Crystal, Symmetry, System, Method, Remark, Result
La₂Pd₃IrSn₄, "C222, orthorhombic", "Ni_Pd defect (4-fold site), sublattice concentration 1/9", optB88-vdW, -, density of states within about 0.4 eV of the Fermi level 0.618 states/eV per atom
SrPdF6, R-3m, "O substituting for F, 1 in 24", HSE06 hybrid DFT, -, calculated widest gap near the Fermi level 3.709 eV; calculated gap between filled and empty levels 3.709 eV; net spin moment of the cell 1 μB; largest spin moment on one atom 0.844 μB
NbRhPtZn, "I4̄m2, tetragonal", "neutral Hᵢ defect, 32-atom supercell", HSE06 hybrid DFT, -, density of states within about 0.4 eV of the Fermi level 0.379 states/eV per atom
Pd₂Ni₃(101̄1) slab, "R3̄m, rhombohedral", 6.8 Å slab, vdW-DF2, -, net magnetic moment 0.52 μB per atom
ordered AlAs₀.₂₅Sb₀.₇₅, "I4̄2m, tetragonal", "neutral v_As defect, 32-atom supercell", r²SCAN+rVV10, doubtful, net spin moment of the cell 0.333 μB; largest spin moment on one atom 0.052 μB
Ni₃Cu₃Sn₂, "Pmmm, orthorhombic", "neutral Sn_Ni defect (next to 4 Cu, 4 Ni and 4 Sn), 32-atom supercell", HISS, -, density of states within about 0.4 eV of the Fermi level 0.281 states/eV per atom
Na2LiNb3Rh3In3, Imm2, -, SevenNet-l3i5 (machine-learned potential), doubtful: it relaxed to a cell whose proportions differ from the given one's by over 8%, transverse speed of sound in a polycrystal 1.813 km/s; elastic Debye temperature 236.1 K
BiAs₃Se₆(010) slab, "P2₁/m, monoclinic", 7.7 Å slab, WC, -, ionization potential 5.06 eV